First-principles data

* CaCdZnNAs (No. 11): WC (remark: doubtful: it includes the strain energy of another functional's geometry) energy of mixing from Ca2ZnNAs and Cd2ZnNAs in the P21/m structure -84.04 meV/atom